We ran DFT-r2SCAN on Ca2TaPt4Si3 (space group P-4m2) and found that its DOS near E_F (about ±0.2 eV) is 0.654 states/eV per atom.

We ran DFT-PBEsol on ZrTi2Se2Te4 (space group P3m1) (+1.6% biaxial strain in (0001), no Poisson relaxation) and found that its DOS near E_F (about ±0.2 eV) is 0.717 states/eV per atom.

We ran optB88-vdW on AgPtIr2Mo4 (space group Pmm2) (biaxial ε_∥ = +2.25%, (001) plane) and found that its DOS near E_F (about ±0.2 eV) is 0.619 states/eV per atom.

When TlAu6La2 (space group P-3m1) is calculated with DFT-PBEsol, the DOS near E_F (about ±0.2 eV) is 0.448 states/eV per atom, the shear modulus (VRH average) is 18.58 GPa, the E_VRH is 52.41 GPa, the elastic constant C11 is 112.5 GPa, the elastic constant C12 is 79.88 GPa and the elastic constant C13 is 92.29 GPa.

When CrTaTi4Si4 (space group P3m1) is calculated with GAM, the DOS near E_F (about ±0.2 eV) is 0.788 states/eV per atom, the spin polarization near E_F is 1.70 % and the maximum site-projected spin moment is 2.390 μB.

We ran DFT-PBEsol on Ti2LaB2 (space group I4/mmm) and found that its DOS near E_F (about ±0.2 eV) is 0.802 states/eV per atom.

We ran SCAN on ZnCrTi2 (space group P4/mmm) and found that its DOS near E_F (about ±0.2 eV) is 0.926 states/eV per atom and its average band velocity magnitude at E_F is 2.860 10⁵ m/s.

We ran DFT-r2SCAN on Eu4Sb2O (space group I4/mmm) (remark: doubtful: the average over energy may be far from the value at the Fermi level itself, and can even change the other way) and found that its DOS near E_F (about ±0.2 eV) is 0.405 states/eV per atom.

When Fe3PtNi2 (space group P3m1) is calculated with HISS, the DOS near E_F (about ±0.2 eV) is 0.314 states/eV per atom, the spin polarization near E_F is -28.76 % and the maximum site-projected spin moment is 3.192 μB.

We ran HSE03 on Mg3Ni2Y (space group P6/mmm) and found that its DOS near E_F (about ±0.2 eV) is 0.517 states/eV per atom.

When fluorite-type Sn2Pt (+1.5% biaxial strain in (111), no Poisson relaxation) is calculated with MS1, the DOS near E_F (about ±0.2 eV) is 0.329 states/eV per atom, the average band velocity magnitude at E_F is 9.003 10⁵ m/s, the strain energy is 7.162 meV per atom and the average in-plane stress (σ_xx + σ_yy)/2 (tensile > 0) is 3.552 GPa.

When Ir2Pt2Cu3 (space group C2/m) is calculated with DFT-HSE06, the DOS near E_F (about ±0.2 eV) is 0.569 states/eV per atom.

When Au2Sr2AsSb (space group P3m1) (lattice fixed to that of Ca2Au2AsSb) is calculated with DFT-r2SCAN, the DOS near E_F (about ±0.2 eV) is 0.036 states/eV per atom.

When HfWS2Te2 (space group P3m1) is calculated with MS-PBEl, the DOS near E_F (about ±0.2 eV) is 0.242 states/eV per atom.

We ran DFT-r2SCAN on AlFeCo (space group I4mm) and found that its DOS near E_F (about ±0.2 eV) is 0.509 states/eV per atom, its average band velocity magnitude at E_F is 4.220 10⁵ m/s, its spin polarization near E_F is -35.77 % and its maximum site-projected spin moment is 2.569 μB.

We ran DFT-r2SCAN on MnPd (space group P4/mmm) (at 6 GPa) (remark: not the ground state; doubtful: it relaxed to a cell whose proportions differ from the given one's by over 8%) and found that its DOS near E_F (about ±0.2 eV) is 0.355 states/eV per atom, its average band velocity magnitude at E_F is 7.331 10⁵ m/s, its spin polarization near E_F is -21.08 % and its maximum site-projected spin moment is 4.114 μB. In the lab, MnPd (CuAuI type, P4/mmm) at ambient pressure shows an ordered moment of 4.4 μB (for Mn, 298 K, neutron diffraction).